At the r2SCAN+rVV10 level, BCl3 adsorbed on α-cristobalite SiO2(101) with 4.9 NH2 per nm² (coverage 0.61 per nm², intact) (remark: the surface is metastable, as it has a lower form) shows a shortest bond from adsorbate B to surface N of 1.57 angstrom and a maximum change in B–Cl bond length upon adsorption of 0.118 angstrom.